Calculated properties

r²SCAN-D4//ωB97X-D3(BJ) (ωB97X-V for some structures) gives the reactant complex of the gas-phase oxidative addition Ru(cymene) + SiH2Cl2 → Ru(SiH2Cl)(cymene)Cl (triplet; cymene: p-cymene) (remark: not checked against measurements) an enthalpy at 298 K relative to the separated reactants of -18.2 kJ/mol.